PBEsol on rescaled r²SCAN geometries predicts that an isolated 1.11 nm thick (001) slab of NiSi [Pnma] (16 atomic layers, both faces Si-terminated and cut 0.59 Å above the next Ni layer, with 5.9 Cl atoms/nm² adsorbed in an ordered layer on the top face, 300 K, current along [010]) (remark: not checked against measurements) has a Sharvin conductance per unit width with E_F shifted by -0.2 eV of 7.68 G₀/nm, a Sharvin conductance per unit width with E_F shifted by -0.1 eV of 8.28 G₀/nm, a Sharvin conductance per unit width with E_F shifted by +0.1 eV of 7.80 G₀/nm and a Sharvin conductance per unit width with E_F shifted by +0.2 eV of 7.46 G₀/nm.
DD-r²SCAN predicts that a N dopant on an O site paired with a vacancy on the O sublattice (NO–VO) in cubic Sc2O3 [Ia-3] (in its lowest form at each charge) (remark: the supercell may bias an open shell's anisotropy; not checked against measurements) has a lowest (most negative or least positive) strain derivative of the formation energy among defect orientations, (001) biaxial tension, q = 0 of -43 meV/%, a maximum dE_f/dε over defect orientations for biaxial tensile strain in the (001) plane, charge state 0 of -29 meV/%, a strain sensitivity of the defect formation energy under [110] uniaxial tensile stress, signed minimum over orientations (q = 0) of -33 meV/% and a strain sensitivity of the defect formation energy under [110] uniaxial tensile stress, signed maximum over orientations (q = 0) of 0 meV/%.
r²SCAN+rVV10 on rev-vdW-DF2 geometries predicts that an ordered monolayer of the phosphonic acid C12H24F3O3P (R-PO(OH)2 → RPO3H* + ½ H2, R = 12,12,12-trifluorododecyl) on bare Au(111) (4.58 molecules per nm², 1 per cell) (remark: this kind of calculation missed its lab check; such changes were mostly too negative; without the herringbone reconstruction) has a work function change upon coating of 0.48 eV.
ωB97X-D3(BJ) gives the product complex of the gas-phase protolysis Rh(EtCp)(chd) + PH3 → Rh(PH2)(chd) + EtCpH (singlet; EtCpH: 1-ethylcyclopentadiene, chd: 1,3-cyclohexadiene) a Rh–C separation for the bond that undergoes scission in the reaction of 2.15 Å, a Mayer bond order for the rhodium–carbon bond that undergoes cleavage in the reaction of 2.01, a H–P separation for the bond that undergoes scission in the reaction of 2.51 Å, a Mayer bond order for the hydrogen–phosphorus bond that undergoes cleavage in the reaction of 0.00, a r(Rh–P) for the bond made in the reaction of 2.40 Å and a Rh-P MBO (bond formed on reaction) of 0.82.
r²SCAN+rVV10 predicts that the band of the Si-N stretch of NH2 bonded to Si (mixed with the motion of the slab's own bonds; 4 modes per cell) at the reacting site before the step N-H* + Hf(MeCp)2Me(OMe) → N-Hf(MeCp)2(OMe)* + CH4 on β-Si3N4(0001) functionalized with NH2 at 6.0/nm² and NH at 6.0/nm² (1.5 nm² cell) (remark: not checked against measurements) has an absolute IR intensity A per cell (E-field perpendicular to the surface) of 90 km/mol.
LAK on r²SCAN geometries gives an O atom (bonded to 2 In and 1 Zn; 3.25 Å from the defect) at interstitial H (charge -1; as a hydroxyl; nearest metals Ga at 2.4 Å, In at 2.8 Å, Zn at 2.9 Å, Zn at 3.0 Å and Ga at 3.6 Å) in amorphous indium gallium zinc oxide with an atomic ratio of In:Ga:Zn = 3:2:1 (remark: such values missed their lab check; a learned potential made the glass; it may ionize in a larger cell; metals trap two of the electrons, and in HSE06 such forms are almost never as stable as charge +1; includes a lasting rearrangement of the glass) a ¹⁷O quadrupolar coupling constant C_Q of 5.37 MHz.
DD-PBE0 on HSE06 geometries predicts that a Mg dopant on an Al site paired with a Zn dopant on an Al site (MgAl–ZnAl) in corundum (Al2O3) (charge +1, spin 3/2, about C1 symmetry, nucleus: O with 3 Al at 1.88 to 2.05 Å, 6.18 Å from the atom with the most spin) has a ¹⁷O A_iso of -15.6 MHz, an anisotropic ¹⁷O hyperfine coupling constant b (A∥ = a + 2b) of -38.0 MHz, an e²qQ/h for ¹⁷O of -12.6 MHz and a spin-up minus spin-down electron count in the atom's Voronoi cell of 0.712 electrons.
r²SCAN with semicore states predicts that an O atom (bonded to 3 Ga at 1.91 to 1.94 Å) in amorphous indium gallium oxide with an atomic In:Ga ratio of 1:5 (defect-free, quenched sample 8) (remark: such values missed their lab check; a learned potential made the glass) has a ¹⁷O quadrupolar coupling constant C_Q of 4.28 MHz.
HSE06 on r²SCAN geometries predicts that an O atom (bonded to 1 In and 2 Ga; to 2 In and 2 Ga without the defect; 3.36 Å from the defect) at an O vacancy holding one H (charge -1; as H on metal; the missing O was bonded to 3 In and 1 Zn; nearest metals In at 1.7 Å, Zn at 1.7 Å, In at 2.1 Å, In at 2.5 Å and Ga at 3.6 Å) in InGaZnO4 in the amorphous state (remark: such values missed their lab check; a learned potential made the glass; it may ionize in a larger cell; metals trap two of the electrons, and in HSE06 such forms are almost never as stable as charge +1) has a ¹⁷O quadrupolar coupling constant C_Q of -3.51 MHz.
rev-vdW-DF2 predicts that the band of the Ni-C stretch of C bonded to Ni and O (one mode per cell) at the reacting site after the step Ni(CO)4 → Ni(CO)3* + CO* on Ru(0001) (clean) (1.0 nm² cell) (remark: not checked against measurements; the product may have lower forms) has an absolute IR intensity A per cell (E-field perpendicular to the surface) of 5.5 km/mol.
LAK on r²SCAN geometries gives an O atom (bonded to 2 In and 1 Ga; 3.07 Å from the defect) at interstitial H (charge -1; as H on metal; nearest metals Ga at 1.6 Å, Ga at 2.9 Å, In at 2.9 Å, In at 3.0 Å and Ga at 3.2 Å) in amorphous indium gallium oxide with an atomic In:Ga ratio of 3:1 (remark: such values missed their lab check; a learned potential made the glass; usually not the lowest form at this charge) a ¹⁷O quadrupolar coupling constant C_Q of 4.90 MHz.
hybrid DFT (HSE06) gives a Be dopant on a Ga site paired with F in an interstitial position (Be(Ga)–F(i)) in wurtzite GaN (in its lowest form at each charge) (remark: not checked against measurements) a relaxation volume of the defect with charge 0 of 3.1 Å^3, a strain derivative of the formation energy in charge state 0 under tensile biaxial strain in the (001) plane of -118 meV/%, a strain sensitivity of the defect formation energy under [100] uniaxial tensile stress, signed minimum over orientations (q = 0) of -85 meV/% and a strain sensitivity of the defect formation energy under [100] uniaxial tensile stress, signed maximum over orientations (q = 0) of 44 meV/%.
HSE06 on r²SCAN geometries predicts that an O atom (bonded to 1 Ga and 2 Zn; 3.22 Å from the defect) at an O vacancy (charge +2; the missing O was bonded to 1 Ga and 3 Zn; nearest metals Zn at 2.2 Å, Zn at 2.3 Å, Zn at 2.3 Å, Ga at 2.7 Å and Zn at 3.2 Å) in amorphous indium gallium zinc oxide with an atomic ratio of In:Ga:Zn = 1:1:2 (remark: such values missed their lab check; a learned potential made the glass) has a ¹⁷O quadrupolar coupling constant C_Q of 4.79 MHz.
DFT (r2SCAN) predicts that a Ba dopant on a Hf site paired with a N dopant on an O site (BaHf–NO) in monoclinic HfO2 (charge -1, on the O site with 3 Hf at 2.04 to 2.14 Å) has a Bader effective charge of an individual Hf atom at a distance of 2.4 Å from the defect center of 2.54 e, a Bader effective charge of an individual Hf atom at a distance of 2.5 Å from the defect center of 2.55 e, an O Bader charge (mean of 2 atoms, 2.7 Å from defect centre) of -1.31 e, a Bader effective charge of an individual O atom at a distance of 2.8 Å from the defect center of -0.94 e, a q_Bader(O) at 2.9 Å from the defect centre (mean of 3 atoms, lower-valued of 2 distinct sets there) of -1.32 e and a Bader charge on a single O atom at 2.9 Å from the defect centre, the higher of 2 distinct values there of -1.28 e.
binary-encounter-Bethe (BEB) theory on G0W0 levels//ωB97X-D3(BJ) predicts that gaseous PCl2(NHMe) (name: dichloro(methylamino)phosphine) (remark: not checked against measurements) has a total ionization cross section at an incident electron energy of 100 eV of 15.2 Å², a total ionization cross section at an incident electron energy of 200 eV of 11.7 Å², a total ionization cross section at an incident electron energy of 500 eV of 6.73 Å² and a total ionization cross section at an incident electron energy of 1000 eV of 4.04 Å².
ωB97M-V//ωB97X-D3(BJ) predicts that the gas-phase WH3Br2···BH3 adduct formed prior to ligand exchange to WH4Br and BH2Br (doublet) (remark: not checked against measurements; strong spin-orbit coupling is left out) has a 298 K enthalpy referenced to the isolated reactants of -152.6 kJ mol⁻¹.
hybrid DFT (HSE06) predicts that a vacancy of Sb next to interstitial H in zinc-blende GaSb [F-43m] (in its lowest form at each charge) (remark: not checked against measurements) has an algebraically smallest eigenvalue of P_ij, the elastic dipole tensor, in the 0 charge state (positive if the crystal expands) of -14.4 eV, an intermediate principal elastic dipole component, charge 0 (sign convention: positive = expansive) of -2.8 eV and a maximum eigenvalue of the elastic dipole tensor P_ij for q = 0 (positive = expansive) of 1.3 eV.
PBEsol on r²SCAN geometries gives a Fe dopant on a Pt site (FePt) in PtAl2 [Fm-3m] (rich limits set by the pure elements or spontaneous vacancies, ignoring other compounds) (remark: not checked against measurements) a heat of solution of bulk iron at the Pt-rich limit of 2.59 eV and a heat of solution of bulk iron at the Al-rich limit of -0.01 eV.
hybrid DFT (HSE06) predicts that P21/c monoclinic ZrO2 in which Se occupies 3.12% of the anion sites (stress-free, Zr32O62Se2 cell) (remark: not checked against measurements) has a calculated energy band gap (counting any defect levels) of 3.62 eV.
r²SCAN-D4/SMD//B3LYP-D4 with no outer waters and a literature proton hydration energy gives the dissociation of aqueous [Au(C3H3O4)(H2O)3]²⁺ into [Au(C3H3O4)(OH)(H2O)2]⁺ and H⁺ (ligand, in any protonation state: malonate) (remark: the same calculation in ωB97M-V/SMD missed its lab check; the method's mean absolute error on like measurements is 4.0 log units) a pKa (25 °C) of -12.5.
r²SCAN+rVV10 gives a lead adatom on iridium (100) a d_min(adatom–Ir) at the saddle point of the lowest-energy hopping path of 2.71 Å, a perpendicular height at the transition state for the most favourable hop, referenced to the clean surface's highest atom of 2.34 Å, a Bader charge at the transition state for the most favourable hop of 0.67 e and an absolute value of the Hirshfeld-projected spin moment on the adatom, easiest-hop TS of 0.00 μB.
rev-vdW-DF2 predicts that the reaction MoO2(acac)2* → MoO2(CH3C(O)CC(CH3)O)(acac)* + H* on Mo(110) precovered with 9.1 NH per nm² (1.75 nm² cell, acac: acetylacetonate) (remark: the layer has a lower arrangement that the search missed; the layer rearranges into a higher form than its reference, and a lower one may exist) has a C-H bond length in the transition state (breaking bond) of 1.60 Å, a magnitude of the TS imaginary frequency with the slab atoms held fixed of 1103 cm^-1, a total net Bader charge of the adsorbed species in the TS geometry of -2.87 e and a ΔE_ZPE‡ for the forward reaction of -0.15 eV.
HSE06+D3(BJ) predicts that the H interstitial near the amorphous HfO2/monolayer WS2 interface (4.3 Å into the amorphous HfO2 from interface 1, bonded to 1 Hf + 1 O at charge +1, bonded to 2 Hf at charge -1) (remark: one site in one model) has a spin-only total magnetic moment of the supercell, charge state 0 of 1 μB, a nearest-neighbour distance of the H atom (H–Hf), q = 0 of 2.268 Å, an intrinsic atomic orbital (IAO) partial charge of H in charge state 0 of 0.00 e and a Hirshfeld spin on the main spin-bearing atom, H, q = 0 of 0.36 μB.
transition-state theory on PBEsol with r²SCAN+rVV10's prefactor predicts that an antimony adatom on aluminum (111) (remark: the same calculation in r2SCAN+rVV10 missed its lab check on barriers) has a hop frequency per pathway in the easiest direction at 25 °C of 9.8e+08 s⁻¹, a hop frequency per pathway in the easiest direction at 100 °C of 4.6e+09 s⁻¹, a hop frequency per pathway in the easiest direction at 250 °C of 2.6e+10 s⁻¹ and a hop frequency per pathway in the easiest direction at 400 °C of 7e+10 s⁻¹.
LAK on r²SCAN geometries gives an O atom (bonded to 3 Ga; 3.38 Å from the defect) at an O vacancy holding one H (charge -1; as H on metal; the missing O was bonded to 3 Ga; nearest metals Ga at 1.6 Å, Ga at 1.9 Å, Ga at 2.1 Å, Ga at 3.2 Å and Ga at 3.4 Å) in Ga2O3 in the amorphous state (remark: such values missed their lab check; a learned potential made the glass; metals trap two of the electrons) a ¹⁷O quadrupolar coupling constant C_Q of 5.35 MHz.
r²SCAN with semicore states gives an O atom (bonded to 3 In and 1 Ga at 1.88 to 2.42 Å) in amorphous indium gallium oxide with an atomic In:Ga ratio of 2:1 (defect-free, quenched sample 6) (remark: such values missed their lab check; a learned potential made the glass) a ¹⁷O quadrupolar coupling constant C_Q of 2.36 MHz.
rev-vdW-DF2 predicts that an adlayer of atomic B on Rh(100) (1.16 nm² cell) has an electron work function at a surface coverage of 0.9 nm⁻² of 5.45 eV, a mean atoms-in-molecules (Bader) net charge per adsorbate at 0.9 per square nanometre of 0.17 e, an electron work function at a surface coverage of 2.6 nm⁻² of 5.57 eV, a mean atoms-in-molecules (Bader) net charge per adsorbate at 2.6 per square nanometre of 0.20 e, an electron work function at a surface coverage of 5.2 nm⁻² of 5.71 eV and a mean atoms-in-molecules (Bader) net charge per adsorbate at 5.2 per square nanometre of 0.24 e.
DD-r²SCAN gives a Be dopant on an Al site paired with a vacancy on the N sublattice (BeAl–VN) in w-AlN (net spin 0 μB at charge 0 and 1 μB at charge -1) (remark: from an extrapolated curve; such barriers missed their lab check, and real ones can be far lower) an electron capture barrier E_b (classical, CCD, initial charge state q = 0) of 0.01 eV.
HSE06 ΔSCF on r²SCAN+rVV10 geometries predicts that a surface Zr atom (bonded to 6 O, and to N of the adsorbate; 1.1 Å below the adsorbate-free surface's top heavy atom; one of 4 alike) beside the adsorbed product of the step Hf(NMe2)3* → Hf(NMe2)2* + NMe2* (earlier: Hf(NMe2)4 dissociates at its bond to NMe2) on clean monoclinic ZrO2(-111) surface (coverage 0.75 per nm²) (remark: its lab check passed, but had no case like this; the product may have lower forms; less sure for a transition metal in a compound) has a XPS chemical shift of Zr 3d5/2 from the substrate component of -0.12 eV.
optB88-vdW on rev-vdW-DF2 geometries gives an ordered monolayer of the thiol C10H5F17S (R-SH → RS* + ½ H2, R = 1H,1H,2H,2H-perfluorodecyl) on unmodified rhenium (0001) (3.81 molecules per nm², 1 per cell) (remark: this kind of calculation missed its lab check; such changes were mostly too negative; noisy by about 0.05 eV) a work function change upon coating of -0.35 eV.
r²SCAN+rVV10 predicts that polar orthorhombic (Pca21) Hf0.5Zr0.5O2 with Ca on 6.25% of the cation sites and compensating vacancies on 3.12% of the O sites ((111) film at 0% biaxial strain, one quasi-random Hf15Zr15Ca2O62 cell, uniform polarization reversal through the tetragonal structure) (remark: this method missed its lab check; the tetragonal structure is distorted; real films switch at far lower fields) has an intrinsic switching field from the maximum slope of the energy path, forward of 12.1 MV/cm and an intrinsic coercive field from the maximum slope of the switching path, backward of 8.3 MV/cm.
DFT (r2SCAN) predicts that a Zn atom (bonded to 4 O; 3.66 Å from the defect) at interstitial H (charge -1; as H on metal; nearest metals Zn at 1.6 Å, In at 2.3 Å, In at 2.6 Å, Zn at 3.7 Å and Ga at 3.7 Å) in amorphous indium gallium zinc oxide with an atomic ratio of In:Ga:Zn = 3:1:1 (remark: not checked against measurements; a learned potential made the glass; usually not the lowest form at this charge; includes a lasting rearrangement of the glass; without the cell's charged background, about 0.2 eV higher per unit of positive charge; with the core hole its sign may differ) has a Zn 1s binding energy shift in the initial-state approximation, relative to the Zn mean in the pristine film of 0.04 eV and a Zn 1s BE shift (initial state only, same atom, defective minus pristine) of 0.05 eV.